intermetallic Zr8Pd [I4/mmm, no. 139], on the lattice of Ta8Pd / EAM (force field) (remark: without LO-TO splitting) / highest optical phonon frequency at Γ 271 cm-1
lanthanum silver telluride LaAgTe [P4/nmm, no. 129], +1.5% uniaxial strain along [100] / PBEsol / cell volume per atom 28.2 Å³/atom
manganese platinum oxide MnPtO4 [I41md, no. 109] / HSE06 (remark: not the ground state) / net magnetic moment μ 0.50 Bohr magnetons per atom
CGe2PbSi3Sn [Pm, no. 6] / optB88-vdW / cell volume per atom 22.8 Å³/atom